{"formula": "orthorhombic Mg3Ir4Sn", "sg": "Pmmm, No. 47", "xc": "r2SCAN meta-GGA", "colour CIELAB (L*)": 78, "colour CIELAB (a*)": -2, "colour CIELAB (b*)": 3, "colour CIELAB (C*)": 4}
{"formula": "monoclinic Zn2GaAsO6", "sg": "C2/c, No. 15", "xc": "r2SCAN meta-GGA", "bulk modulus [GPa]": 176}